Computed values

We ran PET-OMAD-S (machine-learned potential) on KLiGa₂S₄ (I-4) and found that its heat of formation is -1.0 eV/atom.

We ran DFT (PBEsol) on La₄Se₃O₄ (Amm2) and found that its heat of formation is -2.9 eV/atom.

When HfMoS₃Te (P3m1) is calculated with mBEEF (remark: doubtful: it includes the strain energy of another functional's geometry), the heat of formation is -1.0 eV/atom.

When MgHfIrGa (F-43m) is calculated with HSE06 hybrid DFT, the heat of formation is -0.6 eV/atom.

When K2Na3H5 (C2/m) is calculated with PBEsol+D3 (remark: doubtful: it includes the strain energy of another functional's geometry), the heat of formation is -0.2 eV/atom.

We ran rMS-RPBEl on TaV₂Mo₅ (I4/mmm) and found that its heat of formation is -0.1 eV/atom.

We ran r2SCAN meta-GGA on Ag₂PbSTe₂ (Cmc2₁) and found that its heat of formation is -0.1 eV/atom.

We ran PET-MAD-S 1.6 (machine-learned potential) on Sc2InAl2N5 (C2/m) and found that its heat of formation is -1.4 eV/atom.